We ran GGA-PBEsol on Ga3Al2InSb6 (gallium aluminum indium antimonide) [Cm] (uniaxial strain ∥ [100]: +1.6%, transverse dimensions constant) and found that its calculated band gap is 0.00 eV. We ran GGA-PBE on CoNi3Al4 intermetallic [R-3m] (under biaxial strain of +3% in the (0001) plane) and found that its calculated band gap is 0.00 eV. We ran GGA-PBEsol on B2 CoAl [Pm-3m] and found that its cell volume per atom is 11.3 Å3/atom. We ran PET-OMat-S (machine-learned potential) on Li3Bi intermetallic [P6_3/mmc] (under uniaxial strain of +2.4% in the [11-20] direction) and found that its energy relative to the unstrained structure is 2.187 meV atom⁻¹ and its uniaxial stress (+ tensile, − compressive) is 1.350 GPa.